Calculations on magnesium cobalt arsenide (MgCo6As4) (P-6m2) with PET-OMat-S (machine-learned potential) yield a bulk modulus K of 164 GPa.
Calculations on Fe5MnNi6 intermetallic (Immm) with r²SCAN yield a DOS within ~0.4 eV of EF of 0.622 states/eV per atom, a spin polarisation in the vicinity of the Fermi level of -50.84 % and a maximum spin magnetic moment on a single atom of 3.304 Bohr magnetons.
Calculations on double perovskite Sr2MgReO6 with r²SCAN yield a DOS within ~0.2 eV of EF of 0.338 states/eV per atom, a spin polarisation in the vicinity of the Fermi level of 99.44 % and a maximum spin magnetic moment on a single atom of 0.815 Bohr magnetons.
Calculations on FeCo2PtNi4 intermetallic (Pmmm) with HISS yield a mean atomic volume of 12.4 Å3/atom.